rev-vdW-DF2 run on Ti4GeC2P in #187 (remark: doubtful: the average over energy may be far from the value at the Fermi level itself, and can even change the other way) finished: DOS within ~0.2 eV of EF = 0.400 states/eV per atom
TPSS run on MnHfF6 in #225 finished: volume = 17.4 A^3/atom
GGA-PBEsol run on tungsten hemiboride in #140, +1.5% uniaxial strain along [100] finished: DOS within ~0.2 eV of EF = 0.584 states/eV per atom, strain energy = 3.711 meV per atom, stress along the uniaxial loading direction (positive for tension) = 6.438 GPa
DFT-LDA run on BeZn2S3 in #44 finished: mh* (harmonic average over directions) = 0.442 m₀, polycrystalline shear modulus in the Voigt-Reuss-Hill approximation = 45.38 GPa, VRH Young's modulus = 116.7 GPa, Poisson's ratio (Hill) = 0.286, speed of sound (longitudinal, polycrystalline) = 6.252 km s⁻¹
r2SCAN meta-GGA run on BaAuInGa2 in #44, on the lattice of BaZnInGa2 finished: room-temperature resistivity = 19.8 uOhm cm
EAM (force field) run on Zr3TiAu4Al4 in C2/m (remark: doubtful: it relaxed to a cell whose proportions differ from the given one's by over 8%) finished: volume = 19.4 A^3/atom
r2SCAN meta-GGA run on ScGa2AlN4 in #156, -3% biaxial strain in the (0001) plane finished: volume = 11.4 A^3/atom
r2SCAN meta-GGA run on Sr5MgSe6 in #12 finished: mh* (harmonic average over directions) = 0.460 m₀, highest phonon frequency at q = 0 for the cell used in the calculation = 187.4 cm⁻¹
MACE-MPA-0 (machine-learned potential) run on Zr5Zn in P-62m, +2.25% shear strain between [1-100] and [11-20] finished: lowest ω_opt(Γ) (< 0 if imaginary) = 68.06 cm⁻¹
PET-OMat-S (machine-learned potential) run on Hg2CdZnO4 in I-42m (remark: doubtful: the cell is unstable against strain in DFT) finished: incompressibility = 92 GPa
GGA-PBEsol run on TiNiCoAl in #216 (remark: without LO-TO splitting) finished: maximum zone-center phonon frequency (no LO-TO splitting) = 339 cm⁻¹
GGA-PBEsol run on LiCuGa2SeS3 in #8 finished: polycrystalline transverse sound velocity = 2.633 km s⁻¹, θD from elastic constants = 325.6 K
MS2 run on NbRhPb in #216 finished: computed band gap = 1.03 eV
AM05 run on HfTiMoPt in #139 finished: DOS within ~0.4 eV of EF = 0.674 states/eV per atom, mixing enthalpy with respect to P4/mmm Hf2MoPt and P4/mmm Ti2MoPt = 25.19 meV per atom
r2SCAN meta-GGA run on Mg2MnHf3Ir6 in Immm (remark: without LO-TO splitting) finished: maximum zone-center phonon frequency (no LO-TO splitting) = 322 cm⁻¹
r2SCAN meta-GGA run on ReNbB2 in Amm2 finished: lowest ω_opt(Γ) (< 0 if imaginary) = 180.7 cm⁻¹
GGA-PBEsol run on Cs2H2SSe in Pm finished: volume = 31.0 A^3/atom
WC run on Rb2ScGaBr6 in #148 (remark: doubtful) finished: me* = 0.96 m₀
HSE06 hybrid DFT run on NbMoCr2C2 in #99 finished: computed band gap = 0.00 eV
r2SCAN+SOC run on AuZn3 in #221, on the lattice of AuNi3 finished: DOS within ~0.2 eV of EF = 0.178 states/eV per atom
GGA-PBEsol run on LuAgSSe in #166, +3% biaxial strain in the (11-20) plane, other dimensions held finished: lowest ω_opt(Γ) (< 0 if imaginary) = 36.01 cm⁻¹
r2SCAN meta-GGA run on Ta3Nb4 in #139, +1.5% biaxial strain in the (110) plane finished: out-of-plane strain normal to (110) = -2.156 %
PET-MAD-S 1.6 (machine-learned potential) run on ScIn2AlN4 in #38, at 4 GPa finished: orientation-averaged phonon thermal conductivity at 300 K = 63.07 W/m·K, isotopically pure lattice thermal conductivity κ_pure at 300 K, averaged over x, y and z = 63.50 W/m·K
WC run on BaAg2Ga2 in I4/mmm finished: incompressibility = 62 GPa
DFT-LDA run on CaCuP in #194 finished: volume = 17.2 A^3/atom
SevenNet-0 (machine-learned potential) run on SrInFeF6 in #156 (remark: without LO-TO splitting) finished: maximum zone-center phonon frequency (no LO-TO splitting) = 436 cm⁻¹
vdW-DF2 run on LaIn2Al in #123 finished: lowest ω_opt(Γ) (< 0 if imaginary) = 46.83 cm⁻¹
GGA-PBEsol run on Ag2AuTlTiO4 in #111 (remark: doubtful: the gap is so narrow that the bands may be inverted) finished: mh* (harmonic average over directions) = 1.147 m₀
GGA-PBEsol run on Ge3Se4O2 in P1, -2.4% biaxial strain in the (010) plane finished: lowest ω_opt(Γ) (< 0 if imaginary) = 36.46 cm⁻¹, one-third of the trace of the high-frequency dielectric tensor = 8.213, directionally averaged long-wavelength refractive index = 2.866
HSE06+D3 run on In2PbBr6 in #146 finished: computed lowest direct bandgap = 2.864 eV
rSCAN run on A15 Zr3Au finished: DOS within ~0.2 eV of EF = 0.939 states/eV per atom
SOGGA run on CoPdSi in #216 finished: DOS within ~0.2 eV of EF = 0.615 states/eV per atom, average vF = 4.444 10⁵ m/s, polycrystalline shear modulus in the Voigt-Reuss-Hill approximation = 67.81 GPa, VRH Young's modulus = 182.8 GPa, elastic modulus C11 = 337.6 GPa, elastic modulus C12 = 131.4 GPa